Simulation summary

According to DFT-PBE, CsCl-type AuLi (Pm-3m) (remark: without LO-TO splitting) has a highest zone-center phonon of 323 cm⁻¹.
According to DFT-PBE, CdHgZnS3 (P3m1) (remark: without LO-TO splitting) has a highest zone-center phonon of 306 cm⁻¹.
According to PET-OMAD-S (machine-learned potential), ScInNP (P3m1) (+1.5% equibiaxial strain in (0001)) (remark: without LO-TO splitting) has a highest zone-center phonon of 471 cm⁻¹.
According to SevenNet-l3i5 (machine-learned potential), CuPt-ordered AlGaAs2 (uniaxially strained by -2.25% along [0001]) (remark: without LO-TO splitting) has a highest zone-center phonon of 340 cm⁻¹.